Computed values

Within rev-vdW-DF2, Pt2Nb2MoWS12 [C2] is found to have a crystal density of 6.117 g/cm^3, an average distance from each atom to its closest neighbor of 2.383 Å, a cell length a of 12.59 Å, a length of lattice vector b of 10.12 Å, a unit-cell parameter c of 5.911 Å and a cell angle beta (conventional cell) of 116.5 °.
SnCd3STe3 [P3m1, #156] was studied in hybrid DFT (HSE06), where its crystal density equals 5.309 g/cm^3, its average distance from each atom to its closest neighbor equals 2.770 Å, its cell length a equals 4.721 Å, its unit-cell parameter c equals 14.11 Å and its ⟨d_NN⟩ (Sn site, 4-fold coordination) equals 2.799 Å.
Within DFT (r2SCAN), Cu2ZnSi2 [C2/m, #12] is found to have a crystal density of 5.670 g/cm^3, an average distance from each atom to its closest neighbor of 2.395 Å, a cell length a of 5.120 Å, a length of lattice vector b of 6.411 Å, a unit-cell parameter c of 4.585 Å and a cell angle beta (conventional cell) of 104.6 °.
Within DFT-PBEsol, PtFePdNi [P2/m, #10] is found to have a crystal density of 13.14 g/cm^3, an average distance from each atom to its closest neighbor of 2.607 Å, a cell length a of 4.506 Å, a length of lattice vector b of 2.684 Å, a unit-cell parameter c of 4.643 Å and a cell angle beta (conventional cell) of 110.5 °.